[r2SCAN+SOC] WC-type zirconium monotelluride, (0001) plane strained biaxially by +1.5%, remaining dimensions unchanged (remark: doubtful): density of states within about 0.2 eV of the Fermi energy = 0.151 states/eV per atom
[RPBE] CsCl-type cobalt monoaluminide: density of states within about 0.2 eV of the Fermi energy = 0.446 states/eV per atom, G_VRH = 104.8 GPa, Hill-averaged Young's modulus = 260.6 GPa, C11 = 265.0 GPa, C12 = 121.4 GPa, C44 = 135.1 GPa [experiment: Young's modulus = 300 GPa (B2, 250 K)]
[DFT-PBEsol] Al (Fm-3m), at 3 GPa: density of states within about 0.2 eV of the Fermi energy = 0.370 states/eV per atom, mean Fermi speed = 14.91 10⁵ m/s
[DFT-r2SCAN] Al2CoRu (Fm-3m): density of states within about 0.2 eV of the Fermi energy = 0.380 states/eV per atom, mean Fermi speed = 6.042 10⁵ m/s
[PW91] TaWS2Se2, sheet: density of states within about 0.2 eV of the Fermi energy = 0.530 states/eV per atom
[DFT-r2SCAN] MnSrS3 (P63mc) (remark: doubtful): density of states within about 0.2 eV of the Fermi energy = 0.071 states/eV per atom, DOS spin polarization near EF = -5.36 %
[DFT-PBEsol] SiTa (I-4m2): density of states within about 0.2 eV of the Fermi energy = 0.511 states/eV per atom
[DFT-r2SCAN] CuAgCeGe2 (I-4m2) (remark: doubtful): density of states within about 0.2 eV of the Fermi energy = 1.026 states/eV per atom, DOS spin polarization near EF = 75.07 %
[DFT-PBE] ordered GaSb0.75P0.25 (P-43m) (remark: doubtful): density of states within about 0.2 eV of the Fermi energy = 0.023 states/eV per atom
[DFT-PBE] NbTiGe4 (F222), -1.5% biaxial strain parallel to (001): density of states within about 0.2 eV of the Fermi energy = 0.340 states/eV per atom, strain energy Es = 6.280 meV per atom, average in-plane stress (tensile positive) = -4.120 GPa
[DFT-PBEsol] ordered Ta0.5Nb0.5C (C2/m), +0.8% strain applied along the [001] axis: density of states within about 0.2 eV of the Fermi energy = 0.347 states/eV per atom, strain energy Es = 0.916 meV per atom, uniaxial stress (+ tensile, − compressive) = 3.899 GPa
[DFT-PBEsol] Ba2FeCoO6 (Fm-3m): density of states within about 0.2 eV of the Fermi energy = 0.489 states/eV per atom, DOS spin polarization near EF = -58.42 %, maximum atom-resolved spin moment = 2.629 Bohr magnetons
[RPBE] NbBiPb2O6 (P4/mmm), fixed Ba2BiNbO6 cell: density of states within about 0.2 eV of the Fermi energy = 0.143 states/eV per atom
[DFT-PBE] WNbC (P3m1), +1% uniaxial deformation along [11-20], cell otherwise fixed: density of states within about 0.2 eV of the Fermi energy = 0.359 states/eV per atom, mean Fermi speed = 6.276 10⁵ m/s
[DFT-PBEsol] HfMoN2 (P-6m2): density of states within about 0.2 eV of the Fermi energy = 0.276 states/eV per atom, mean Fermi speed = 2.491 10⁵ m/s
[PW91] ZrGa2-type Al2Ti, +2.4% uniaxial deformation along [100], cell otherwise fixed: density of states within about 0.2 eV of the Fermi energy = 0.476 states/eV per atom